When an Ir dopant on a Ti site (IrTi) in tetragonal STO (No. 140) (net spin 3 μB at charge +2 and 2 μB at charge +1) is calculated with r2SCAN (remark: depends on the cell's size; may include a distortion of the host itself), the ΔQ (+2/+1) is 1.59 amu^½ Å and the largest atom displacement on changing charge state, +2/+1 is 0.07 Å.
We ran rev-vdW-DF2 on the reaction MoCp(CO)2(NO)* → Mo(CO)2(NO)* + (Cp)* on Mo(110) precovered with 9.1 CO per nm² (1.75 nm² cell) (remark: this method missed its lab check on clean surfaces' barriers; a lower path may have been missed; any barrier to entering the layer is left out; only an estimate, as no saddle converged) and found that its apparent activation barrier, referenced to the gas-phase reactant is -0.35 eV.
When MgZnO2 (Pmc21) with 6.25% of the Zn sites occupied by Zr (1.3×10²¹ cm⁻³) (ordered alloy, periodic array of neutral dopants, at the undoped r2SCAN lattice, no spin-orbit coupling) is calculated with r2SCAN (remark: not checked against measurements; one dopant per cell can't show mixed charge states), the number of free charge carriers in the host bands per impurity atom is 0.00.
When a surface F atom (bonded to Si, and to Zr of the adsorbate; level with the adsorbate-free surface's top heavy atom) beside reacted ZrCl4 (split into Cl3FZr (with F from the slab, on F) and Cl (on Si)) on F–Si(111) (one Si–F bond per top-layer atom) (coverage 0.87 per nm²) is calculated with PBEsol ΔSCF on r²SCAN+rVV10 geometries (remark: its lab check passed, but had no case like this; an idealized termination; other products may be lower), the F 1s core-level binding energy (CLBE, from the surface's pre-adsorption vacuum level, aligned to one measured peak) is 692.29 eV.
When Al-P bond breaking by HBr(aq) in AlP modeled as an AlCl2(H2O)-PH2 cluster (3 further explicit waters, etchant at 1 mol/L, its parts already together, a path on which the metal first binds the new group) is calculated with LC-ωPBE-D3(BJ)/SMD//B3LYP-D4 (remark: this method missed its lab check; includes the metal's uptake of water; the metal may hold too few waters), the complexation free energy at 25 °C (reactant complex minus separated reactants) is 5.1 kJ mol⁻¹, the free energy of TS1 (H transfer) relative to isolated reactants at 25 °C is 19.3 kJ mol⁻¹, the free energy of the first intermediate with respect to the isolated reactants, bond intact and no new non-aqua group on the metal, 25 °C is -95.4 kJ mol⁻¹, the Gibbs free energy of TS2 (Al–Br bond formation) relative to the separated reactants at 25 °C is -51.0 kJ mol⁻¹, the free energy of intermediate 2, with the bond unbroken and a new non-aqua ligand on the metal centre, relative to the isolated reactants at 25 °C is -71.1 kJ mol⁻¹ and the Gibbs free energy of TS3 (Al-P bond cleavage) relative to the separated reactants at 25 °C is -61.3 kJ mol⁻¹.
We ran PBEsol on HSE06 geometries on a Si dangling bond (backed by three O) with Al in place of the Si (charge 0; 3.2 Å into the amorphous SiO2 from the interface; nearest its centre are Al at 0.0 Å, O at 1.7 Å and O at 1.7 Å) in a stack of SiO2 layer on the (001) surface of silicon (remark: atoms' shifts narrowly missed their lab check; one small model of the interface) and found that its defect-induced initial-state Si 2p CLS of a single atom at 3.1 Å from the centre of the defect is -0.19 eV, its initial-state contribution to the defect-induced O 1s binding-energy shift ΔEB, averaged over 2 atoms at a distance of 3.5 Å from the defect center is 0.01 eV, its defect-induced initial-state O 1s CLS of a single atom at 3.6 Å from the centre of the defect is -0.03 eV, its defect-induced initial-state O 1s CLS of a single atom at 3.8 Å from the centre of the defect is -0.04 eV, its defect-induced initial-state Si 2p CLS of a single atom at 3.8 Å from the centre of the defect is 0.07 eV and its defect-induced initial-state O 1s CLS of a single atom at 3.9 Å from the centre of the defect is -0.05 eV.
We ran r2SCAN on an Co atom dissolved interstitially in amorphous GeO2 (charge 0, mean over cells' lowest sites) (remark: a learned potential made the glass) and found that its Bader charge of Co is 1.38 e and its spin moment of the whole cell (N↑ − N↓) is 3 Bohr magnetons.
When the band of the O-H stretch of weakly hydrogen-bonded OH bonded to Si (the lower in wavenumber of 2 such; one mode per cell) at the reacting site after the step O-H* + MoCl5 → O-MoCl4* + HCl on α-cristobalite SiO2(101) with 4.9 single silanols per nm² (1.6 nm² cell) is calculated with rev-vdW-DF2 (remark: the product may have lower forms), the d_avg of the bonds involved in the stretching mode is 0.980 Å.
We ran HSE06 on Ca on Hf's site next to W on Hf's site in monoclinic HfO2 (P21/c) (charge -2, spin 1, about C1 symmetry, nucleus: Hf with 7 O at 2.06 to 2.25 Å, 3.41 Å from the atom with the most spin) and found that its Voronoi atomic spin population ρ is 0.004 electrons and its Nd↑ − Nd↓ in the atom's PAW sphere is 0.003 electrons.
When the etch step (*C)2(*CH)CH + F(g) → (*C)2(*CH)C• + HF(g) (F• taking H) on diamond(100)-2×1 with two H per surface dimer, one on each atom (1.01 nm² cell) is calculated with HSE06-D3(BJ)//r²SCAN+rVV10 (remark: not checked against measurements), the energy change of reaction, separated reactants to products after desorption is -1.30 eV.
When one O2 molecule on free-standing monolayer 1H-MoS2 with two S vacancies, one in each face and as close as they can be (in its physisorption well) is calculated with r²SCAN+rVV10 (remark: the molecule can also react with the sheet), the COM–sheet midplane separation is 3.87 Å, the in-plane distance from the molecule's centre of mass to the defect centre is 0.38 Å, the tilt of the molecule's axis away from the membrane normal is 59 degrees, the Bader net charge Q_mol on the molecule is -0.04 e, the minimum O(molecule)–Mo(membrane) separation is 3.86 Å and the minimum O(molecule)–S(membrane) separation is 3.50 Å.
We ran HSE06 on r²SCAN geometries on an O atom (bonded to 3 In at 2.04 to 2.15 Å) in amorphous InGaO_x (In/Ga = 1/1) (defect-free, quenched sample 6) (remark: such values missed their lab check; a learned potential made the glass) and found that its ¹⁷O QCC (C_Q) is 3.38 MHz.
When HfB2 (hafnium diboride) (No. 191) (AlB2-type structure, in tension along [2-1-10], other stresses relaxed) is calculated with PBEsol (remark: the same calculation in r2SCAN missed its lab check; in r2SCAN an instability sets in before the peak), the ideal tensile strength σ_ideal at the first Cauchy stress maximum is 65.1 GPa.
When Ga on Zr's site next to Ta on Zr's site in monoclinic ZrO2 (P21/c) (charge -1, spin 1/2, about C1 symmetry, nucleus: O with 1 Ta at 2.03 Å and 2 Zr at 2.09 to 2.12 Å, 2.03 Å from the atom with the most spin) is calculated with r²SCAN on HSE06 geometries, the e²qQ/h for ¹⁷O is 2.31 MHz and the Voronoi atomic spin population ρ is 0.043 electrons.
We ran LC-ωPBE-D3(BJ)/SMD//B3LYP-D4 on the aqueous cleavage of the Si-O bond of Si(CH3)2-O in the ring Si(CH3)2O(SiH2O)2 (a cluster model of a low-k organosilicate) by H3PO4 (3 further explicit waters, etchant at 1 mol/L, direct path with no adduct) (remark: this method missed its lab check) and found that its complexation free energy at 25 °C (reactant complex minus separated reactants) is 28.1 kJ mol⁻¹, its ΔGTS vs. isolated reactants (Si–O formation + Si–O scission + 3 H transfers, T = 25 °C) is 94.2 kJ mol⁻¹ and its G_rel of the product complex (25 °C, reference: infinitely separated reactants) is 3.7 kJ mol⁻¹.
We ran rev-vdW-DF2 on H2 adsorbed on an aluminum-terminated RuAl(100) slab precovered with 5.6 iodine atoms per nm² (1.07 nm² cell) (remark: this method missed its lab check on clean surfaces; a stray imaginary mode, so a lower structure may lie near) and found that its binding energy to the surface (negative if bound) is -0.07 eV and its coverage-induced change in adsorption energy from the clean surface (positive if weaker) is -0.02 eV.
When In on Ga's site next to interstitial O in beta-Ga2O3 (C2/m) (charge -1, spin 1/2, on the Ga site with 6 O at a mean 2.00 Å, about C1 symmetry, nucleus: Ga with 5 O at 1.85 to 2.10 Å, 2.1 Å from the atom with the most spin, mean of 2 alike) is calculated with HSE06 (remark: this charge is never the stable one; the isotropic part lacks core polarization), the smallest-magnitude principal value of the ⁶⁹Ga hyperfine tensor is -75.6 MHz, the middle principal value of A(⁶⁹Ga) by magnitude is -77.5 MHz and the principal value of A(⁶⁹Ga) with the greatest magnitude is -81.4 MHz.
When Ni on Dy's site in Dy2O3 (Ia-3) (on the 8a site with 6 O neighbours at a mean 2.28 Å) is calculated with r²SCAN with HSE06 band edges (remark: less sure for a partly filled d or f shell; the host's gap may be too narrow; this method missed its lab check), the (2-/-) double acceptor level above the valence band is 4.72 eV, the (2-/-) double acceptor level below the conduction band is 0.73 eV, the (3-/2-) triple acceptor level above the valence band is 5.10 eV and the (3-/2-) triple acceptor level below the conduction band is 0.35 eV.
When NO adsorbed on Rh(111) precovered with 1.3 hfac per nm² (1.57 nm² cell, hfac: hexafluoroacetylacetonate) is calculated with r²SCAN+rVV10//rev-vdW-DF2 (remark: the same calculation in rev-vdW-DF2 missed its lab check on clean surfaces; the slab's lower magnetic state isn't used; the clean surface's cell may differ in width), the coverage-induced change in adsorption energy from the clean surface (positive if weaker) is 0.05 eV.
We ran r2SCAN on a Te dopant on an O site (TeO) in corundum (aluminum oxide) (net spin 0 μB at charge 0 and 1 μB at charge -1) (remark: one charge is never the lowest (negative U); one charge would lose its carrier to a band; such values missed their lab check) and found that its lattice relaxation energy in charge state 0, starting from the relaxed structure of charge state -1 is 2.63 eV.
When the gas-phase reaction Co(Me-amd)2 → CoH(Me-amd) + CH3NC(CH3)NCH2 (Me-amd: N,N'-dimethylacetamidinate) is calculated with transition-state theory on ωB97M-V with Lindemann falloff (remark: this method missed its lab check on main-group rates; the saddle lies below the separated products; a ground state's spin is unsure; a bond opens before this saddle, over an unknown barrier), the upper bound on the rate constant as log10(k/s⁻¹), 300 °C, 100 Pa N2 is -3.3.
We ran harmonic transition-state theory on r²SCAN+rVV10//rev-vdW-DF2 on SiHBr2* → SiHBr* + Br* on Si-terminated HfSi(210) (b < c < a) (remark: the same calculation in rev-vdW-DF2 missed its lab check on barriers) and found that its base-10 logarithm of the forward reaction rate constant in s⁻¹ at 200 °C is 11.7, its base-10 logarithm of the forward reaction rate constant in s⁻¹ at 300 °C is 11.9, its base-10 logarithm of the forward reaction rate constant in s⁻¹ at 400 °C is 12.0 and its log10 of the reverse rate coefficient in s⁻¹ per surface site at 300 °C, for unit coverages of the reacting species is 9.2.
We ran PBEsol on HSE06 geometries on a Ti–Mg defect pair (TiIn–MgIn) in bixbyite indium(III) oxide (charge +1, spin 1/2, on the In site with 6 O at a mean 2.18 Å and the In site with 6 O at a mean 2.19 Å, about C1 symmetry, nucleus: In with 6 O at 2.12 to 2.36 Å, 2.36 Å from the atom with the most spin) (remark: a lower, rearranged state exists) and found that its CQ(¹¹⁵In) is 230 MHz and its Voronoi atomic spin population ρ is -0.003 electrons.
We ran PBEsol ΔSCF on r²SCAN+rVV10 geometries on a surface Ta atom (bonded to H and 3 N, and to O of the adsorbate; level with the adsorbate-free surface's top heavy atom) beside reacted hexafluoroacetylacetone (enol) (split into C5HF6O2 (on Ta) and H (on Ta)) on bare θ-TaN(0001), ending in Ta (coverage 1.12 per nm²) (remark: its lab check passed, but had no case like this; the surface is metastable, as it has a lower form; its calibration, in a metal, may not carry over; other products may be lower) and found that its Ta 4f7/2 core-level binding energy relative to EF (calibrated against one experimental peak) is 23.03 eV.
We ran r²SCAN on HSE06 geometries on La on Hf's site next to Y on Zr's site in HfZrO4 (Pc) (polar orthorhombic phase, Hf and Zr in alternate (001) planes, charge -1, spin 1/2, about C1 symmetry, nucleus: O with 2 Hf at 2.05 to 2.12 Å and 1 Zr at 2.17 Å, 2.71 Å from the atom with the most spin) (remark: this charge is never the stable one; the defect's images may have set the spin's place) and found that its e²qQ/h for ¹⁷O is 0.82 MHz and its Voronoi atomic spin population ρ is 0.047 electrons.
When a Ga atom (bonded to 4 O and 1 H; to 4 O without the defect; 1.92 Å from the defect) at an O vacancy holding two H (charge +2; as one H on metal and a hydroxyl; the missing O was bonded to 2 Ga and 1 Zn; nearest metals Ga at 1.9 Å, Ga at 1.9 Å, Ga at 2.9 Å, Zn at 3.0 Å and Zn at 3.3 Å) in amorphous GaZnO_x (Ga/Zn = 1/2) is calculated with HSE06 on r²SCAN geometries (remark: such values missed their lab check; a learned potential made the glass), the C_Q (e²qQ/h) of ⁷¹Ga is -8.5 MHz.
We ran LC-ωPBE-D3(BJ)/SMD//B3LYP-D4 on the oxidation by aqueous ClO⁻ of the Si-Si bond at a (100)-like Si(OH)F-Si edge site of the H-terminated Si10 cage model of silicon (3 further explicit waters, etchant at 1 mol/L, multistep oxidation) (remark: this method missed its lab check) and found that its complexation free energy at 25 °C (reactant complex minus separated reactants) is 9.5 kJ mol⁻¹, its ΔG of the adduct intermediate with respect to the separate reactants at 25 °C is 11.3 kJ mol⁻¹, its Gibbs energy of the second transition state relative to the separated reactants (Si-O forms, Si-Si breaks and O-Cl breaks, 25 °C) is 38.2 kJ/mol and its G_rel of the product complex (25 °C, reference: infinitely separated reactants) is -468.0 kJ mol⁻¹.
We ran PBEsol on iridium replacing tantalum at the pure screw (1/2)⟨111⟩ dislocation in Ta (tantalum metal) (No. 229) (Burgers vector 1/2⟨111⟩, line along ⟨111⟩, one defect per 8.5 Å of line) and found that its dNN(Ir) in the bulk is 2.80 Å and its Löwdin atomic charge on Ir (bulk) is 0.33 e.
When a surface Cu atom (bonded to 9 Cu, and to C of the adsorbate; 0.1 Å above the adsorbate-free surface's top heavy atom; one of 3 alike) beside reacted CdMe2 (split into CH3Cd (on Cu) and CH3 (on Cu)) on bare Cu(111) slab (coverage 1.14 per nm²) is calculated with r²SCAN+rVV10 (remark: other products may be lower), the length of the shortest copper–copper bond is 2.49 Å, the Cu-Cu bond length (max) is 2.55 Å and the interatomic distance of the Cu-C bond (substrate to adsorbate) is 2.21 Å.
When a silicon dangling bond with back bonds to two oxygen atoms and one silicon atom near the interface of SiO2 with Si0.75Ge0.25(110) strained to match the silicon lattice (1.4 Å into the amorphous SiO2 from interface 1, total charge 0, reaction: Si-H + HCl → Si-Cl + H2) is calculated with r²SCAN+rVV10 (remark: one path at one site in one model; the products have a lower arrangement; not checked against measurements), the energy of the reaction end point, taking the isolated charge-neutral passivated site plus HCl(g) as zero is -0.34 eV.
We ran r²SCAN with a full core hole on an O atom (neighbours Ga at 1.88 Å (which has 5 O), Ga at 1.91 Å (5 O), In at 2.20 Å (6 O), In at 2.46 Å (6 O)) in amorphous InGaO_x (In/Ga = 2/1) (defect-free, quenched sample 7, 1 eV broadening, energy scale calibrated to ZnO's measured peak) (remark: not checked against measurements; a learned potential made the glass) and found that its absolute height of the 1st of 3 peaks in the oxygen K-edge absorption spectrum is 1.25 Mb, its absolute height of the 2nd of 3 peaks in the oxygen K-edge absorption spectrum is 0.73 Mb and its peak absorption cross section σ_peak at the oxygen K edge (3rd peak out of 3) is 0.64 Mb.
We ran rev-vdW-DF2//r²SCAN+rVV10 on the reaction N-H* + Ni(iPr-amd)2 → N-Ni(iPr-amd)* + HiPr-amd (first ligand exchange; iPr-amd = N,N'-diisopropylacetamidinato) on beta-Si3N4 (0001) surface, 6.0 NH2/nm² + 6.0 NH/nm² (1.50 nm² cell) (remark: not checked against measurements) and found that its adsorption energy before reaction (negative if bound) is -1.47 eV, its energy of the separated products relative to the separated reactants, at the best site found is -0.59 eV and its energy of the adsorbed products relative to the separated reactants, before desorption is -0.12 eV.